Computed values

| crystal | space group | system | theory | remark | result |
|---|---|---|---|---|---|
| zinc-blende ZnS | F-43m | interstitial H, net spin 0 μB at charge +1 and 1 μB at charge 0 | HSE06 + one-dimensional multiphonon theory | a lower electronic state was found; one charge is never the lowest (negative U); one vibration describes it poorly; such values missed their lab check badly, and real capture can be far faster | direct multiphonon capture cross-section at 300 K (hole capture at charge 0) 1.9e-17 cm²; direct multiphonon capture cross-section at 150 K (hole capture at charge 0) 8.1e-19 cm²; direct multiphonon capture cross-section at 450 K (hole capture at charge 0) 5.4e-17 cm²; direct multiphonon capture coefficient at 300 K (hole capture at charge 0) 2.1e-10 cm³/s; activation energy of the capture cross-section near 300 K (hole capture at charge 0) 0.09 eV |
| β-Si3N4 | P63/m | Ti on Si's site next to interstitial H, net spin 1 μB at charge -2 and 0 μB at charge -3, in a metastable form at charge -2 | HSE06 | a lower electronic state was found; the pair isn't bound at some charges; such energies were too low in their lab check | vertical photoionization energy (electron release from charge -3) 1.83 eV; vertical emission energy if radiative (hole capture at charge -3) 3.93 eV |
| β-Ga₂O₃ | - | Ti replacing Ga, charge 0, spin 1/2, on the Ga site with 6 O at a mean 2.00 Å, about Cs symmetry, nucleus: Ga with 6 O at 1.93 to 2.07 Å, 3.07 Å from the atom with the most spin, mean of 2 alike | r2SCAN on HSE06 geometries | - | net spin on the atom (in its Voronoi cell) 0.011 electrons |
| the reaction 5 MoH2Cp2(g) + 9 SiH2Cl2(g) → Mo5Si3(s) + 10 CpH(g) + 6 SiHCl3(g) + 6 H2(g) | - | - | r2SCAN+rVV10//rev-vdW-DF2 | this method missed its lab check, putting depositions too far uphill | electronic reaction energy -2.33 eV; reaction free energy with each gas at 1 bar (200 °C) -7.54 eV; reaction free energy with each gas at 1 bar (300 °C) -8.65 eV; reaction free energy with each gas at 1 bar (400 °C) -9.74 eV |
| surface step Rh(C₂H₄)₂(ads) → Rh(C₂H₄)(ads) + C₂H₄(ads) on Al/Rh-terminated RhAl(110) with a preadsorbed Al(CH₃) coverage of 4.0 nm⁻² | - | supercell area of 1.01 nm² | harmonic transition-state theory on rev-vdW-DF2 | this method missed its lab check on clean surfaces' barriers; an adsorbed state may be short-lived | log10 of the forward rate constant in s⁻¹ (200 °C) 7.4; log10 of the forward rate constant in s⁻¹ (300 °C) 8.7; log10 of the forward rate constant in s⁻¹ (400 °C) 9.6 |
| gaseous RhF3 | - | name: rhodium trifluoride | r2SCAN-D4//ωB97X-D3(BJ) | not checked against measurements; this method's vertical and adiabatic electronic energies are in an impossible order, so at least one is poor | vertical ionization energy 11.15 eV |
| GaP | - | Re replacing Ga, lowest-energy structure taken separately for each charge | HSE06 | not checked against measurements | change in formation energy at a hydrostatic volume change of -1.5% (charge 0) -15 meV; change in formation energy at a hydrostatic volume change of +1.5% (charge 0) 16 meV; change in formation energy at -2% biaxial strain in the (001) plane in the most favourable orientation (charge 0) -25 meV; change in formation energy at +2% biaxial strain in the (001) plane in the most favourable orientation (charge 0) 22 meV; change in formation energy at -1% strain under uniaxial stress along [110] in the most favourable orientation (charge 0) -6 meV; change in formation energy at +1% strain under uniaxial stress along [110] in the most favourable orientation (charge 0) 5 meV |
| ordered Hf₀.₅Zr₀.₅O₂ | Pc | Sc replacing Hf next to Y replacing Zr, ordered phase of the alloy, minimum-energy defect configuration at each q | HSE06 | not checked against measurements | lowest principal value of the elastic dipole (positive if it expands the crystal) (charge 0) 7.6 eV; middle principal value of the elastic dipole (positive if it expands the crystal) (charge 0) 17.2 eV; highest principal value of the elastic dipole (positive if it expands the crystal) (charge 0) 20.0 eV |
| one Sc atom filling a monovacancy 2.3 Å beneath the Pd(111) surface | - | - | rev-vdW-DF2 | - | height of Sc above the clean surface's top atoms -2.15 Å; displacement of Sc from the lattice site 0.11 Å; distance from Sc to the nearest Pd 2.72 Å; Bader charge of Sc 1.55 e; largest displacement of a host atom 0.05 Å |
| Cu(P(CH3)3)(acac) adsorbed on Al-terminated θ-CuAl2(001) precovered with 10.9 Al per nm² | - | 1.83 nm² cell, acac: acetylacetonate | r2SCAN+rVV10//rev-vdW-DF2 | the same calculation in rev-vdW-DF2 missed its lab check on clean surfaces; the surface itself rearranges; an adsorbed state may be short-lived; it may split as it lands | adsorption energy (negative if bound) -3.39 eV |
| HfN | Fm-3m | Ga migration by the vacancy mechanism, on N's site, paired with a vacancy of N | r2SCAN | not checked against measurements; activation energies built on it missed their lab check | migration barrier (in all three dimensions) 3.43 eV; top of the highest hop in which the guest moves (above the lowest guest-vacancy pair) 3.43 eV |
| gas-phase protolysis Ir(acac)(CO)2 + (CH3)3CNH2 → Ir((CH3)3CNH)(CO)2 + Hacac | - | Hacac: acetylacetone (enol), acac: acetylacetonate | PW6B95-D3(BJ)//ωB97X-D3(BJ) | the same calculation in ωB97M-V missed its lab check on transition metals' reaction enthalpies | reaction enthalpy at 298 K 120.7 kJ/mol |